{"formula": "VAu4", "sg": "I4/mmm", "case": "+3% biaxial strain in the (001) plane, other dimensions held", "xc": "r²SCAN-L", "density of states within about 0.2 eV of the Fermi energy [states/eV per atom]": 0.734, "strain energy per atom [meV per atom]": 25.70, "mean in-plane normal stress in the tension-positive convention [GPa]": 7.648}
{"formula": "rock-salt hafnium nitride", "sg": "Fm-3m, cubic", "case": "under uniaxial strain of -1.2% in the [111] direction", "xc": "DFT-r2SCAN", "density of states within about 0.2 eV of the Fermi energy [states/eV per atom]": 0.291, "average electron speed at the Fermi level [10⁵ m/s]": 11.17, "strain energy per atom [meV per atom]": 1.868, "σ (uniaxial, tension positive) [GPa]": -4.238}
{"formula": "LaSiAl", "sg": "P63/mmc", "xc": "DFT-r2SCAN", "remark": "doubtful", "density of states within about 0.2 eV of the Fermi energy [states/eV per atom]": 0.275}
{"formula": "tetragonal HfTaMg₂", "sg": "P4/mmm, tetragonal", "xc": "OFR2", "density of states within about 0.2 eV of the Fermi energy [states/eV per atom]": 0.960, "average electron speed at the Fermi level [10⁵ m/s]": 3.433}
{"formula": "tetragonal GaAl₄N₂Sb₃", "sg": "I-4m2, tetragonal", "xc": "DFT-PBEsol", "density of states within about 0.2 eV of the Fermi energy [states/eV per atom]": 0.398}
{"formula": "orthorhombic Fe₃NiCo₂", "sg": "Cmmm, orthorhombic", "xc": "DFT-PBEsol", "density of states within about 0.2 eV of the Fermi energy [states/eV per atom]": 0.935, "DOS spin polarization near EF [%]": -69.97, "shear modulus (VRH average) [GPa]": 68.79, "VRH-averaged elastic modulus E [GPa]": 186.5, "largest on-site spin moment [μB]": 2.709, "VRH Poisson's ratio": 0.356}
{"formula": "monoclinic AgCdBi", "sg": "C2/m, monoclinic", "case": "at the lattice parameters of AgZnBi", "xc": "N12", "remark": "doubtful", "density of states within about 0.2 eV of the Fermi energy [states/eV per atom]": 0.240}
{"formula": "orthorhombic Ca₂Pd₄SiGeSb₂", "sg": "Amm2, orthorhombic", "case": "at the lattice parameters of Ca₂Pd₄SiGeAs₂", "xc": "BEEF-vdW", "density of states within about 0.2 eV of the Fermi energy [states/eV per atom]": 0.412}
{"formula": "NiAs-type aluminum phosphide", "sg": "P6₃/mmc, hexagonal", "case": "P = 4 GPa", "xc": "OFR2", "density of states within about 0.2 eV of the Fermi energy [states/eV per atom]": 0.144}
{"formula": "cubic InZn₂Sn", "sg": "Fm-3m, cubic", "xc": "DFT-HSE06", "density of states within about 0.2 eV of the Fermi energy [states/eV per atom]": 0.438, "C11 [GPa]": 47.30, "C12 [GPa]": 50.77, "C44 [GPa]": 2.07}
{"formula": "monoclinic AlNb₄", "sg": "C2/m, monoclinic", "xc": "DFT-HSE06", "density of states within about 0.2 eV of the Fermi energy [states/eV per atom]": 0.829}
{"formula": "tetragonal Fe₂RuZn₃", "sg": "P4/mmm, tetragonal", "xc": "AM05", "density of states within about 0.2 eV of the Fermi energy [states/eV per atom]": 0.723, "DOS spin polarization near EF [%]": -49.67, "largest on-site spin moment [μB]": 2.312}
{"formula": "tetragonal Nb₄W", "sg": "I4/m, tetragonal", "xc": "HSE12", "density of states within about 0.2 eV of the Fermi energy [states/eV per atom]": 0.873}
{"formula": "MnMoAl", "sg": "P4/nmm", "xc": "WC", "density of states within about 0.2 eV of the Fermi energy [states/eV per atom]": 0.835}
{"formula": "Hg2Ag3", "sg": "C2/m", "xc": "BEEF-vdW", "density of states within about 0.2 eV of the Fermi energy [states/eV per atom]": 0.267}
{"formula": "MoB3", "sg": "R-3m", "xc": "DFT-r2SCAN", "density of states within about 0.2 eV of the Fermi energy [states/eV per atom]": 0.117, "shear modulus (VRH average) [GPa]": 233.2, "VRH-averaged elastic modulus E [GPa]": 547.3, "C11 [GPa]": 626.8, "C12 [GPa]": 101.4, "C13 [GPa]": 160.9}
{"formula": "trigonal Hf₂PtTe₆", "sg": "P-3m1, trigonal", "xc": "r²SCAN+D3(BJ)", "density of states within about 0.2 eV of the Fermi energy [states/eV per atom]": 0.205}
{"formula": "tetragonal Hf₂CrIn", "sg": "P4/mmm, tetragonal", "case": "under uniaxial strain of +2.4% in the [100] direction", "xc": "rev-vdW-DF2", "density of states within about 0.2 eV of the Fermi energy [states/eV per atom]": 0.714, "average electron speed at the Fermi level [10⁵ m/s]": 3.131, "strain energy per atom [meV per atom]": 3.895, "σ (uniaxial, tension positive) [GPa]": 2.714}
{"formula": "hcp Ir", "sg": "P63/mmc", "case": "+3.6% biaxial strain in the (11-20) plane, other dimensions held", "xc": "DFT (LDA)", "density of states within about 0.2 eV of the Fermi energy [states/eV per atom]": 1.330, "average electron speed at the Fermi level [10⁵ m/s]": 4.893}
{"formula": "Ta3Mo2Rh", "sg": "P4/mmm", "xc": "rSCAN", "density of states within about 0.2 eV of the Fermi energy [states/eV per atom]": 0.616}
{"formula": "Zn", "sg": "C2/m", "xc": "r²SCAN+D3(BJ)", "density of states within about 0.2 eV of the Fermi energy [states/eV per atom]": 0.173, "average electron speed at the Fermi level [10⁵ m/s]": 13.87, "Drude ħω_p (rms average over x, y and z) [eV]": 8.867, "directionally averaged resistivity–mean free path product [10⁻¹⁶ Ω m²]": 9.936, "energy with respect to the hexagonal close-packed structure [meV per atom]": 16.81, "observed": "Zn (P63/mmc): plasma energy 10 eV"}
{"formula": "tetragonal CoMn₃Ni₄", "sg": "P4/mmm, tetragonal", "case": "under uniaxial strain of +1.6% in the [110] direction", "xc": "DFT-PBEsol", "remark": "not the ground state", "density of states within about 0.2 eV of the Fermi energy [states/eV per atom]": 1.327, "DOS spin polarization near EF [%]": 11.90, "largest on-site spin moment [μB]": 1.781, "strain energy per atom [meV per atom]": 1.535, "σ (uniaxial, tension positive) [GPa]": 2.893}
{"formula": "orthorhombic Cr₂FeAl", "sg": "Pmmm, orthorhombic", "case": "(001) biaxial strain, ε = +2.4%", "xc": "BLYP", "remark": "doubtful", "density of states within about 0.2 eV of the Fermi energy [states/eV per atom]": 0.893, "average electron speed at the Fermi level [10⁵ m/s]": 2.069, "DOS spin polarization near EF [%]": -80.26, "largest on-site spin moment [μB]": 1.835}
{"formula": "monoclinic Ba₂LaZrO₆", "sg": "C2/m, monoclinic", "case": "P = 12 GPa", "xc": "SCAN+rVV10", "density of states within about 0.2 eV of the Fermi energy [states/eV per atom]": 0.745}